1. In3Ga3As2Sb4 (Cm), Si-for-Ga substitution (site 2 of 3), with 16.7% silicon: DFT (r2SCAN) calculated E_gap (HOMO-LUMO) 0.000 eV
2. tetragonal Ba2CoSi2O7, Cu-for-Co substitution, 1/4 substitution: DD-PBE0 calculated E_gap (HOMO-LUMO) 4.117 eV, total magnetic moment per cell 10 μ_B, highest spin moment of any atom 2.644 μ_B
3. NaTl3Br4 (Cmmm), neutral Tl vacancy (site 2 of 2), 32 atoms per supercell: hybrid DFT (HSE06) calculated E_gap (HOMO-LUMO) 0.000 eV
4. SnClBr (Pnma), neutral Cl self-interstitial, 24 atoms per supercell: hybrid DFT (HSE06) calculated E_gap (HOMO-LUMO) 0.000 eV